First-principles data

We ran r²SCAN+rVV10 on the (110) surface of Pd3Nb2Se8 (Pbam, #55) and found that its ionisation energy is 5.4 eV.
We ran r²SCAN+rVV10 on the (010) surface of GaCdAgTe3 (Cc, #9) and found that its ionisation energy is 5.2 eV.
When the (010) surface of InZnON (Pca21, #29) is calculated with r²SCAN+rVV10, the ionisation energy is 5.8 eV.
When the (111) surface of BiScO3 (C2/c) is calculated with DFT (r2SCAN), the ionisation energy is 5.5 eV.
We ran DFT (r2SCAN) on the (100) surface of B1 CaTe and found that its ionisation energy is 4.8 eV.
We ran r²SCAN+rVV10 on the (001) surface of ZnTe (F-43m) and found that its ionisation energy is 5.4 eV. Experiment gives ZnTe (F-43m) an ionisation energy of 5.79 eV.
When the (211) surface of pyrochlore Mn2Y2O7 is calculated with DFT (r2SCAN), the ionisation energy is 5.1 eV.
When the (101) surface of NbCa2O4 (Pbam, #55) is calculated with DFT (r2SCAN), the ionisation energy is 2.2 eV.
When the (010) surface of Al5O6(BO3) (Cmc21) is calculated with r²SCAN+rVV10, the ionisation energy is 7.5 eV.
We ran DFT (r2SCAN) on the (111) surface of Lu4Zr3O12 (P-1) and found that its ionisation energy is 6.3 eV.
When the (100) surface of monoclinic BiSrO3 is calculated with r²SCAN+rVV10, the ionisation energy is 4.0 eV.
When the (120) surface of AgCu7Ga8O16 (C2/m) is calculated with DFT (r2SCAN), the ionisation energy is 5.0 eV.
When the (011) surface of BiLa3O7 (Cmcm, #63) is calculated with DFT (r2SCAN), the ionisation energy is 5.7 eV.
When the (100) surface of YOS (Cmce, #64) is calculated with DFT (r2SCAN), the ionisation energy is 6.2 eV.
We ran DFT (r2SCAN) on the (001) surface of ErBa2O3Br (P4/nmm, #129) (remark: 4f levels left out) and found that its ionisation energy is 6.4 eV.
We ran r²SCAN+rVV10 on the (0001) surface of SbSiTe3 (R-3, #148) and found that its ionisation energy is 5.0 eV.
We ran DFT (r2SCAN) on the (100) surface of spinel In2MgS4 and found that its ionisation energy is 6.2 eV.
When the (001) surface of CrCuP2S6 (C2, #5) is calculated with r²SCAN+rVV10, the ionisation energy is 5.6 eV.
When the (010) surface of RbBiCdTe3 (Cmcm) is calculated with r²SCAN+rVV10, the ionisation energy is 3.4 eV.
We ran r²SCAN+U+rVV10 on the (310) surface of Ti2VO5 (C2/c) and found that its ionisation energy is 4.5 eV.
When the (121) surface of orthorhombic SrPbO3 (Pnma) is calculated with DFT (r2SCAN), the ionisation energy is 6.3 eV.
When the (001) surface of CaCO3 (P-1, #2) is calculated with DFT (r2SCAN), the ionisation energy is 6.3 eV.
When the (010) surface of Zn3TeSe2 (Cc, #9) is calculated with r²SCAN+rVV10, the ionisation energy is 5.7 eV.
We ran DFT (r2SCAN) on the (100) surface of VPrO4 (I41/amd, #141) (remark: 4f levels left out) and found that its ionisation energy is 7.3 eV.